Calculated properties

- bilayer of WSiGeN4 (N-Si-N-W-N-Ge-N from the bottom) in AbBcBbA AcCbCcA stacking, stacking written from the bottom layer up, anion sites capitalized: DFT (LDA) (remark: not checked against measurements) energy relative to AbBcBbA BaAcAaB stacking 70.04 meV per unit cell, interlayer distance between facing atomic planes 3.572 Å, potential step (top vacuum minus bottom vacuum) -972.6 mV